DFT results

| formula | symmetry | case | method | remark | result |
|---|---|---|---|---|---|
| B5N4Sb | I-4 | - | HSE06+BSE | - | refractive index at 589 nm including excitonic effects 2.655 |
| KPt2Se3 | R-3m | on the lattice of RbPt2Se3 | DFT-r2SCAN | without LO-TO splitting | highest optical phonon frequency at Γ 223 cm-1 |
| MgZrN2 | R-3m | at 15 GPa | DFT-HSE06 | - | computed minimum direct band gap 3.004 eV |
| CaAuZn2Ge | I4mm | - | DFT-r2SCAN | - | phonon-induced electrical resistivity parallel to the basal plane at 300 K 17.20 μΩ·cm; phonon contribution to the c-axis resistivity at 300 K 8.632 μΩ·cm; electron-phonon coupling constant λ 0.368; electron mean free path λ (300 K) 11.42 nm |